When Ge₃Sb₂Se₃Te₃ in C2/m, no. 12 is calculated with HSE06 hybrid DFT, the calculated VBM–CBM gap is 0.0 eV.
When PtTiS₂Se₂ in P2/m, no. 10 (keeping the ZrPtS₂Se₂ lattice) is calculated with GW (G0W0@PBE) (remark: doubtful: the step to a band edge, which was taken from another method's bands, may not hold here), the calculated VBM–CBM gap is 0.8 eV.
When CdB₂CSn in Ima2, no. 46 (at 9 GPa) is calculated with GGA-PBEsol, the calculated VBM–CBM gap is 0.0 eV.
When ZnCd₂Ag₄Pd in R3̄m, no. 166 is calculated with BLYP, the calculated VBM–CBM gap is 0.0 eV.